First-principles data

Formula & System & Functional & WBI of the In–P bond to the leaving group & Intrinsic atomic orbital (IAO) charge on the In center [e] & Leaving P atom charge (IAO) [e] \\
\hline
first transition state of In-P bond scission in In(OH)₂(H₂O)-PH₂ (cluster model of InP) by acid hydrolysis with H₃O⁺ in water & 4 further explicit waters, etchant at 1 mol/L, hydrolysis; at this point: H transfer & ωB97M-V/SMD//B3LYP-D4 & 0.72 & 1.44 & -0.02 \\